DFT results

1. HfZrO4 (Pc), W on Hf's site next to interstitial H, polar orthorhombic phase, Hf and Zr in alternate (001) planes, charge -1, C1 symmetry, local vibrational mode: the 3rd highest of 3: r2SCAN meta-GGA mode kinetic energy fraction on the defect H 0.87, mode kinetic energy fraction on O at 2.11 Å from the defect's H 0.06
2. bare w-ZnO(10-10), Cl atom (in Cl3Si; bonded to Si; Cl-Si 2.02 Å; one of 2 alike) of the adsorbed product of the step Si2Cl6 → SiCl3* + SiCl3* (SiCl3 = trichlorosilyl), adsorbate coverage of 0.75 per nm²: HSE06 ΔSCF on r²SCAN+rVV10 geometries (remark: not checked against measurements; the product may have lower forms) Cl 2p3/2 BE shift (reference: Cl attached to Si in Si₂Cl₆ vapor) -0.99 eV
3. monoclinic Ga₂O₃, iron-on-gallium substitution next to a hydrogen interstitial defect, lowest formation energy configuration for each q: DD-r²SCAN (remark: the supercell may bias an open shell's anisotropy; not checked against measurements) algebraically smallest eigenvalue of Pij, the elastic dipole tensor, in the 0 charge state (positive if the crystal expands) 3.4 eV, P2 (q = 0), elastic dipole tensor eigenvalue with P1 ≤ P2 ≤ P3 (positive for expansion) 9.5 eV, maximum eigenvalue of the elastic dipole tensor Pij for q = 0 (positive = expansive) 10.0 eV
4. Si (Fd-3m), Mg on an interstitial site at the Shockley partial with a 90° angle between Burgers vector and dislocation line, Burgers vector 1/6⟨112⟩, line along ⟨110⟩, glide plane (111), core structure: glide set, with the single-period reconstruction, one defect per 15.4 Å of line: r2SCAN meta-GGA distance between magnesium and its closest atom in the bulk, charge +2 2.50 Å, Lowdin charge of Mg, bulk defect in charge state +2 1.61 e